{"formula": "Cs5AuAs2", "sg": "R-3m", "xc": "SOGGA11", "formation enthalpy [eV atom⁻¹]": -0.08}